First-principles data

When a surface W atom (bonded to 10 W, and to O of the adsorbate; level with the adsorbate-free surface's top heavy atom; one of 2 alike) beside reacted acetic acid (split into C2H4O (on W) and O (on W)) on clean (110) surface of tungsten (areal coverage of 0.88 per square nanometer) is calculated with RPBE ΔSCF on r2SCAN+rVV10 geometries (remark: its lab check passed, but had no case like this; other products may be lower), the tungsten 4f7/2 electron binding energy below the Fermi level after calibration against a single experimental peak is 31.30 eV and the W 4f7/2 chemical shift referenced to the substrate's own W 4f7/2 line is -0.10 eV.